Computed values

* GaN (P6_3mc), primary knock-on gallium atom, wurtzite, PKA coordinated by 4 N, 192-atom box at 0 K, initial velocity along [-0.7 1 -0.3 0.12], 50° from the closest bond, line of flight 0.8 Å from the Ga atom 3.1 Å in front, single 35.7 eV event: r2SCAN molecular dynamics distance of the struck atom from its site (at 57.61 fs) 3.22 Å, distance of the struck atom from its site (at 87.96 fs) 3.49 Å, distance of the struck atom from its site (at 129.76 fs) 3.51 Å, distance of the struck atom from its site (at 194.95 fs) 3.45 Å, distance of the struck atom from its site (at 290.02 fs) 3.69 Å, distance of the struck atom from its site (at 436.63 fs) 4.18 Å